DFT (PBEsol) predicts that NaMn7O7F (space group P3m1, #156) (+1.6% uniaxial strain along [0001]) (remark: not the ground state) has a magnetic moment of 2.2 μB per atom.
DFT (PBE) gives Ru5Pt3Ag2 (space group Cmmm, #65) (-1.5% uniaxial strain along [100]) a magnetic moment of 0.1 μB per atom.
DFT (PBE) predicts that LiCrPBr (space group P3m1) (+3% biaxial strain in the (0001) plane) has a magnetic moment of 0.8 μB per atom.
DFT (PBEsol) predicts that MgGdNi4 (space group F-43m) has a magnetic moment of 1.1 μB per atom.
DFT (PBEsol) predicts that CoPd (space group R-3m, #166) (at 3 GPa) has a magnetic moment of 1.1 μB per atom. When CoPd (Fm-3m) at ambient pressure is measured, the saturation moment per atom is 1.16 μB (extrapolated to 0 K and infinite field, magnetic induction).
DFT (PBE) predicts that NaFe2S4 (space group P2/m, #10) has a magnetic moment of 0.4 μB per atom.
DFT (PBEsol) gives tetragonal ZnV2O4 a magnetic moment of 0.0 μB per atom.
DFT (PBEsol) gives TiBiFe2O6 (space group R3, #146) (-1.5% uniaxial strain along [0001]) (remark: not the ground state) a magnetic moment of 0.9 μB per atom.
PBE+U gives VNbO4 (space group Cmmm, #65) (spins alternating (010) planes) a magnetic moment of 0.0 μB per atom.
r2SCAN meta-GGA predicts that Fe3Co3Ni2 (space group Pmmm, #47) has a magnetic moment of 1.8 μB per atom.
DFT (PBEsol) predicts that Fe3PtNi (space group P4mm, #99) (+1.6% uniaxial strain along [001]) (remark: doubtful) has a magnetic moment of 1.8 μB per atom.
r2SCAN meta-GGA gives Li2WFe3O8 (space group Cc, #9) a magnetic moment of 0.3 μB per atom.
DFT (PBEsol) gives SrCaHfIrO6 (space group I-4, #82) (+2.25% uniaxial strain along [100]) a magnetic moment of 0.1 μB per atom.
optB86b-vdW+U predicts that MnAlF5 (space group Cmcm, #63) (spins alternating (001) planes) has a magnetic moment of 0.0 μB per atom.
LAK gives CrTiNbN3 (space group P-3m1) a magnetic moment of 0.4 μB per atom.
DFT (PBE) gives Ba2TiRuO6 (space group P4/mmm, #123) (on the lattice of Sr2TiRuO6) (remark: doubtful) a magnetic moment of 0.1 μB per atom.
r2SCAN meta-GGA predicts that FeCoNi2 (space group Pmma, #51) (+1.6% biaxial strain in the (001) plane) has a magnetic moment of 1.5 μB per atom.
PBE0 gives ilmenite-type manganese metastannate (at 3 GPa) a magnetic moment of 0.0 μB per atom.
DFT (PBEsol) predicts that CFTSe (space group Fmm2, #42) (-0.8% biaxial strain in the (100) plane) has a magnetic moment of 0.0 μB per atom.
r2SCAN meta-GGA gives Pd2MgNiO4 (space group C2/m, #12) a magnetic moment of 0.0 μB per atom.
r2SCAN meta-GGA predicts that Mn2InGaO5 (space group P63/mmc, #194) has a magnetic moment of 0.0 μB per atom.
DFT (PBEsol) gives CrMn5GaGe (space group Amm2) (+5.4% shear strain between [001] and [010]) (remark: doubtful) a magnetic moment of 0.8 μB per atom.
PBE+U predicts that GdTeO3F (space group P-1, #2) has a magnetic moment of 1.2 μB per atom.
PBE+D3(BJ) predicts that vanadium(III) chloride (space group R-3, #148) (at 6 GPa) has a magnetic moment of 0.5 μB per atom.